HgAl2Se4 in Fd-3m, holes by HSE06 with spin–orbit coupling -> maximum PF/τ at 300 K 24 ×10¹⁰ W/(m K² s), maximum PF/τ at 600 K 49 ×10¹⁰ W/(m K² s), maximum PF/τ at 900 K 63 ×10¹⁰ W/(m K² s)
rhombohedral BaCa2V2O8 in R-3, holes by r2SCAN with spin–orbit coupling (remark: The holes are so heavy that they may hop rather than move in bands, which the calculation assumes) -> maximum PF/τ at 300 K 23 ×10¹⁰ W/(m K² s), maximum PF/τ at 600 K 25 ×10¹⁰ W/(m K² s), maximum PF/τ at 900 K 24 ×10¹⁰ W/(m K² s)
tetragonal Cu2InAlSe4 in I-42m, holes by r2SCAN with spin–orbit coupling (remark: The undoped crystal's own electrons and holes change the coefficient by 10 μV/K or more up to 10¹⁹ per cm³ at 600 K and up to 10¹⁹ at 900 K, and the second set's often at heavier doping and lower temperature too. Those values, of which some even have their sign reversed, hang on the gap, and on giving electrons and holes the same relaxation time. r2SCAN usually makes a gap too narrow. HSE06 gives these bands a gap of 1.14 eV) -> maximum PF/τ at 300 K with a Seebeck coefficient of at least 100 μV/K in magnitude 13 ×10¹⁰ W/(m K² s)
rhombohedral AgRhSe2 in R-3m, holes by HSE06 with spin–orbit coupling -> maximum PF/τ at 300 K 4.0 ×10¹⁰ W/(m K² s), maximum PF/τ at 600 K 13 ×10¹⁰ W/(m K² s), maximum PF/τ at 900 K 25 ×10¹⁰ W/(m K² s)
half-Heusler HfPdSn in F-43m, electrons by HSE06 with spin–orbit coupling -> maximum PF/τ at 300 K 13 ×10¹⁰ W/(m K² s), maximum PF/τ at 600 K 34 ×10¹⁰ W/(m K² s), maximum PF/τ at 900 K 60 ×10¹⁰ W/(m K² s)
rhombohedral PtSe2 in R-3m, electrons by HSE06 with spin–orbit coupling -> maximum PF/τ at 300 K 30 ×10¹⁰ W/(m K² s), maximum PF/τ at 600 K 88 ×10¹⁰ W/(m K² s), maximum PF/τ at 900 K 140 ×10¹⁰ W/(m K² s)
orthorhombic ordered Hg0.75Cd0.25Te in Pmn2_1, holes by r2SCAN with spin–orbit coupling (remark: The undoped crystal's own electrons and holes change the coefficient by 10 μV/K or more up to 10¹⁹ per cm³ at 300 K, up to 10¹⁹ at 600 K and up to 10²⁰ at 900 K, and the second set's often at heavier doping and lower temperature too. Those values, of which some even have their sign reversed, hang on the gap, and on giving electrons and holes the same relaxation time. r2SCAN can close a real gap) -> maximum PF/τ at 300 K 3.6 ×10¹⁰ W/(m K² s), maximum PF/τ at 600 K 11 ×10¹⁰ W/(m K² s), maximum PF/τ at 900 K 19 ×10¹⁰ W/(m K² s)
Lu2ZrO5 in Cmcm, holes by r2SCAN with spin–orbit coupling -> maximum PF/τ at 300 K 8.6 ×10¹⁰ W/(m K² s), maximum PF/τ at 600 K 12 ×10¹⁰ W/(m K² s), maximum PF/τ at 900 K 12 ×10¹⁰ W/(m K² s)